crystal	symmetry	system	functional	remark	result	observed
FeGe2TaO6	Fm-3m, no. 225	-	r2SCAN meta-GGA	doubtful	N(E) within ~0.4 eV of EF 0.449 states/eV per atom; spin polarization P close to the Fermi level -31.56 %	-
RuNiGe2 (ruthenium nickel germanide)	Pmn21, no. 31	(010) surface plane, slab thickness = 11.2 Å	GGA-PBEsol	-	surface energy per unit area 2.53 J/m²	-
YLuTa2O8 (yttrium lutetium tantalum oxide)	P2, no. 3	-	r2SCAN0	-	calculated band gap 6.88 eV	-
ZnAsS	Pnma	(010) surface, 7.4 Å film	SevenNet-0 (machine-learned potential)	-	surface energy per unit area 0.31 J/m²	-
WSSe	Pm, no. 6	V_W^0 (site 2 of 4), 24-atom simulation cell, with respect to the elemental phases	MACE-MPA-0 (machine-learned potential)	doubtful: it includes the strain energy of another functional's geometry	defect formation enthalpy ΔHf 3.83 eV	-
FeTaO4 (iron tantalum oxide)	P21/c, no. 14	-	r2SCAN meta-GGA	not the ground state	minimum nearest-neighbour distance 1.961 Å	-
Ge5SiAsP5	-	S_P (site 2 of 5) in a sheet, 20% S doping	GGA-PBE	doubtful	electron work function 4.65 eV	-
Y2PF3	Cmmm, no. 65	C_P, substitution level 1/4	HSE06@PBE	-	calculated width of the largest electronic gap close to EF 1.794 eV; calculated HOMO-LUMO energy gap ΔEHL 1.794 eV; net spin magnetic moment per cell 1 μ_B; maximum atom-resolved spin moment 0.220 μ_B	-
ZnGeN2	P21/c	(010) surface, 12.7 Å film	GGA-PBEsol	-	calculated band gap 1.52 eV	bulk ZnGeN2 (orthorhombic, Pna21): band gap 3.3 eV (direct)
(001) BiPO4 surface	Cmcm, no. 63	slab thickness = 10.8 Å	WC	-	calculated band gap 3.85 eV	bulk BiPO4 (phase not stated): band gap 3.7 eV
(010) Sb4Se3Te3 surface	C2/m, no. 12	slab thickness = 8.3 Å	GGA-PBEsol	-	surface energy per unit area 0.36 J/m²	-
(100) ferroelectric orthorhombic HfO2 surface	-	slab thickness = 10.4 Å	SCAN	-	VBM depth below vacuum 7.52 eV	-